Simulation summary

compound  system  method  remark  Hf 4f7/2 binding energy shift relative to the substrate peak [eV]
hydroxylated monoclinic HfO2 (-111) facet with 2.3 terminal OH and 2.3 μ-OH groups per nm²  surface Hf atom (bonded to 6 O, and to N of the adsorbate; 1.5 Å below the adsorbate-free surface's top heavy atom) beside intact adsorbed SiMe3(NHSiMe3), coverage 0.76 × 10¹⁴ cm⁻²  PBEsol ΔSCF on r2SCAN+rVV10 geometries  its lab check passed, but had no case like this; less sure for a transition metal in a compound  0.12